First-principles data

formula; space group; method; result
titanium palladium telluride (TiPd9Te2); P4/mmm, No. 123; r²SCAN; "shortest Pd–Pd bond length 2.72 Å; d_NN(Ti–Pd) 2.72 Å; d_NN(Pd–Te) 2.82 Å"
Rh3ZnB; P63/mmc; r²SCAN; "d_NN(Rh–B) 2.06 Å; d_NN(Rh–Zn) 2.79 Å"
C2H4N4; Cc; r2SCAN+rVV10; "d_NN(H–N) 1.05 Å; d_NN(C–H) 1.09 Å; shortest N–N bond length 1.29 Å; d_NN(C–N) 1.33 Å"
K(O2)4; P1; r²SCAN; "shortest O–O bond length 1.21 Å; d_NN(K–O) 2.72 Å"
In3Sn2; Immm; r²SCAN; "shortest In–In bond length 3.13 Å; d_NN(In–Sn) 3.20 Å"
HgInSeI; P3m1; r2SCAN+rVV10; "d_NN(Hg–In) 2.66 Å; d_NN(In–Se) 2.66 Å; d_NN(Hg–I) 2.98 Å"
intermetallic Fe5RhIr6; Cmmm, No. 65; r²SCAN; "d_NN(Fe–Ir) 2.58 Å; d_NN(Rh–Ir) 2.66 Å"
Na4CaCl6; Cmcm; r²SCAN; "d_NN(Na–Cl) 2.73 Å; d_NN(Ca–Cl) 2.74 Å"
intermetallic YRh2In2; P2_1/m, No. 11; r²SCAN; "d_NN(Rh–In) 2.61 Å; d_NN(Y–Rh) 2.89 Å"
intermetallic Ti6Os7Al16; Fm-3m, No. 225; r²SCAN; "d_NN(Os–Al) 2.48 Å; d_NN(Ti–Al) 2.79 Å"
intermetallic TmMn4Al8; I4/mmm, No. 139; r²SCAN; "shortest Mn–Mn bond length 2.54 Å; d_NN(Mn–Al) 2.56 Å; d_NN(Tm–Al) 3.02 Å"
tungsten silicide (W3Si4); I4/mmm, No. 139; r²SCAN; d_NN(W–Si) 2.56 Å